Simulation summary

When SrGa₂Te₄ (space group P4/nbm) is calculated with r2SCAN+rVV10, the bulk modulus is 29 GPa. When Bi₁₂MoSb₁₁Te₃₆ (space group P1) is calculated with r2SCAN+rVV10, the density is 6.99 g/cm³, the energy above competing phases is 37 meV/atom and the cohesive energy is 2.80 eV/atom. When In₃Si₄S₃(0001) surface (space group P-3m1) is calculated with r2SCAN+rVV10, the surface energy is 0.13 J/m2. We ran r2SCANh on Ba₁₂MoSn₄P₁₁ (space group P1) (remark: the magnetic order is undecided) and found that its largest atomic moment is 2.10 μB, its magnetisation is 0.04 T and its lead of parallel spins over the best other order is 1 meV per magnetic atom.